WMoS2Se2 (Pm), sheet, 2 layers by r2SCAN+rVV10 (remark: doubtful) -> ionization energy 5.98 eV